[r2SCAN] MgGaF5 (P212121): bulk modulus B0 = 74 GPa
[r2SCAN+rVV10] In2VTe4 (P-3m1, trigonal): bulk modulus B0 = 29 GPa
[r2SCAN] Rh6CuZn (C2/m, monoclinic): bulk modulus B0 = 243 GPa
[r2SCAN+rVV10] rock-salt LuBi (Fm-3m): bulk modulus B0 = 63 GPa